DFT results

| Crystal | System | Theory | Remark | Bare-substrate work function [eV] |
|---|---|---|---|---|
| bare Re(0001) | ordered monolayer of the carboxylic acid C7H6O2 (R-COOH → RCOO* + ½ H2, R = phenyl), 3.81 molecules per nm², 2 per cell | BEEF-vdW on rev-vdW-DF2 geometries | not checked against measurements | 5.24 |
| clean Ni(111) | ordered monolayer of the amine C12H27N (R-NH2 → RNH2*, R = dodecyl), 3.85 molecules per nm², 1 per cell | optB88-vdW on rev-vdW-DF2 geometries | not checked against measurements; noisy by about 0.05 eV | 5.39 |
| clean Cu(110) | ordered monolayer of the carboxylic acid C13H26O2 (R-COOH → RCOO* + ½ H2, R = dodecyl), 4.46 molecules per nm², 2 per cell | optB88-vdW on rev-vdW-DF2 geometries | not checked against measurements; noisy by about 0.05 eV | 4.77 |
| clean Ir(111) | ordered monolayer of the amine C10H6F17N (R-NH2 → RNH2*, R = 1H,1H,2H,2H-perfluorodecyl), 3.14 molecules per nm², 2 per cell | BEEF-vdW on rev-vdW-DF2 geometries | not checked against measurements | 5.72 |